Computed values

At the HSE06+D3(BJ) level, molybdenum-site niobium (next to 4 S and 2 Se) in MoVS3Se (P1, no. 1) (1 out of 4) (remark: doubtful: it includes the strain energy of another functional's geometry) shows an energy of substitution of -1.15 eV.

At the DFT-HSE06 level, the (100) surface of V2HfMoO8 (Cmm2) (9.8 Å film) shows an E_vac − E_VBM of 6.41 eV.

At the DFT (LDA) level, RhPdZnGa (P4mm) (remark: doubtful: it includes the strain energy of another functional's geometry) shows a ΔHf of -0.61 eV per atom.

According to optB88-vdW, the (11-20) facet of TiNbMo (P3m1, no. 156) (6.7 Å thick layer) has a near-Fermi-level density of states (DOS, window half-width ≈ 0.2 eV) of 1.353 states/eV per atom.

At the vdW-DF2 level, SbAsN2O2 (P1) shows an atomic volume of 18.7 Å³/atom.

According to PET-OMat-S (machine-learned potential), the neutral rhodium vacancy in RhPtCu2 (P4/mmm, no. 123) (32-site supercell, all Δμ = 0 relative to the elemental phases) has an E_f of 0.64 eV.

At the DFT-HSE06 level, indium-site germanium (site 5 of 5) in In5SnSb3Te (P1, no. 1) (1 out of 15) (remark: doubtful: it includes the strain energy of another functional's geometry) shows an energy of substitution of 1.50 eV.

According to r²SCAN+SOC, the (110) facet of Ti2NbRu3 (P4/mmm, no. 123) (8.7 Å thick layer) (remark: doubtful: it includes the strain energy of another functional's geometry) has a surface energy γ of 2.51 J/m².

According to SOGGA, cobalt-site zinc in ZrCo2BSi (I4mm, no. 107) (1 out of 10) has a near-Fermi-level density of states (DOS, window half-width ≈ 0.4 eV) of 0.574 states/eV per atom.

According to DFT-HSE06, the (10-11) surface of Pt2Au3 (R-3m) (9.8 Å film) has a near-Fermi-level density of states (DOS, window half-width ≈ 0.2 eV) of 0.428 states/eV per atom.

At the r²SCAN+rVV10 level, Cd substituting for In (site 1 of 2) in ScInO3 (R3) (1 in 8) shows a net spin magnetization integrated over the cell of 1 μB and a largest single-site spin moment (m_max) of 0.136 μB.

At the DFT-r2SCAN level, the (001) facet of In3SnBi (C2/m, no. 12) (10.6 Å thick layer) (remark: doubtful: it includes the strain energy of another functional's geometry) shows a surface energy γ of 0.30 J/m².

At the EV93 level, the (111) surface of EuTl3 (Pm-3m) (8.2 Å film) shows a spin polarisation of the electronic states near the Fermi level of 35.55 % and a largest single-site spin moment (m_max) of 6.667 μB.

At the HLE16 level, a sheet of WMo3Se4Te4 (Cm) (3 layers) (remark: doubtful) shows an E_vac − E_VBM of 6.70 eV.

According to DFT-PBEsol, the (110) surface of MgTiIrAl (F-43m) (4.4 Å film) has a surface energy γ of 1.71 J/m².

According to DFT-r2SCAN, the neutral uranium vacancy in UIr2Si2 (I4/mmm, no. 139) (30-site supercell, all Δμ = 0 relative to the elemental phases) (remark: doubtful: it includes the strain energy of another functional's geometry) has an E_f of 3.39 eV.